Formula, Symmetry, Case, Method, Remark, Result
TaSnPt2Se8, Pm, "sheet, 2 layers", optPBE-vdW, -, average DOS within approximately ±0.2 eV of the Fermi level 0.280 states/eV per atom
Y2Sc2Ag7Hg, P1, -, PBEsol, -, computed bandgap 0.00 eV
GaAlPSb, P3m1, "neutral P vacancy (site 2 of 3), 48-atom cell, from the pure elements", LDA, doubtful: it includes the strain energy of another functional's geometry, formation energy E_f 2.59 eV
Y3Zn9Al2, C2/m, -, PBEsol, -, average DOS within approximately ±0.4 eV of the Fermi level 0.455 states/eV per atom